First-principles data

formula, space group, method, bulk elastic modulus [GPa]
ZrFe4Al8, "I4/mmm, no. 139", r²SCAN, 129
MnNi3Ge2, P63/mmc, r²SCAN, 150
MgZnSn2As4, "I-4, no. 82", r2SCAN+rVV10, 60
CaGaP, Cmcm, r²SCAN, 64